silver cluster (n = 2) on a bare GaAs(110) substrate, lowest-energy isomer identified, without surface reaction; r2SCAN+rVV10 (remark: this method missed its lab check); binding energy per atom relative to isolated adatoms (positive = bound): 0.47 eV; ΔE for detaching one adatom to infinite separation on the surface: 0.93 eV; E_f/atom, referenced to the bulk metal: 0.83 eV; Eb = (E_slab + n E_atom − E_cluster/slab)/n: 2.34 eV
a 2-atom W cluster on Al(111), lowest form found, including any reaction with the surface; r2SCAN+rVV10 (remark: this method missed its lab check; includes a reaction with the surface); binding energy per atom relative to isolated adatoms (positive = bound): 1.36 eV; ΔE for detaching one adatom to infinite separation on the surface: 2.71 eV; E_f/atom, referenced to the bulk metal: 3.34 eV; Eb = (E_slab + n E_atom − E_cluster/slab)/n: 5.01 eV
In_6 cluster on 1L-MoS2, lowest-energy isomer identified, without surface reaction; r2SCAN+rVV10 (remark: this method missed its lab check; a larger cell may hold a lower, longer shape); binding energy per atom relative to isolated adatoms (positive = bound): 0.54 eV; Eb = (E_slab + n E_atom − E_cluster/slab)/n: 1.88 eV; fragmentation energy into adsorbed clusters of 4 and 2 atoms: 1.25 eV; fragmentation energy into adsorbed clusters of 3 and 3 atoms: 1.80 eV
clean Ti-terminated TiN(111) surface with an adsorbed Mo_2 cluster, lowest-energy isomer identified, without surface reaction; r2SCAN+rVV10 (remark: this method missed its lab check; the program warned about an electronic state; the slab's magnetism may be an artefact); binding energy per atom relative to isolated adatoms (positive = bound): 0.72 eV; ΔE for detaching one adatom to infinite separation on the surface: 1.44 eV; E_f/atom, referenced to the bulk metal: 1.29 eV; Eb = (E_slab + n E_atom − E_cluster/slab)/n: 4.69 eV